* titanium disilicide (space group Fddd), Co randomly substituted for Ti, defect-to-lattice-site ratio 2.9:100, corresponding to 9% of the titanium positions: DFT (PBEsol) typical distance from Co to the nearest Co 4.35 Å, typical distance from Co to the nearest Ti 3.13 Å, typical distance from Co to the nearest Si 2.42 Å, typical distance from Ti to the nearest Ti 3.14 Å, typical distance from Ti to the nearest Si 2.52 Å, typical distance from Si to the nearest Si 2.50 Å